DFT results

We ran r2SCAN on a neutral As vacancy in CaGa2As2O7 (R32) (36-atom cell) and found that its mean outward shift of the defect site's first shell of neighbours is -0.062 Å and its largest shift of a host atom is 0.410 Å. We ran r2SCAN on a neutral iron vacancy defect in Ba₃Fe₂InO₉ (P3̄m1) (30-atom cell) and found that its mean outward shift of the defect site's first shell of neighbours is 0.244 Å and its largest shift of a host atom is 0.292 Å.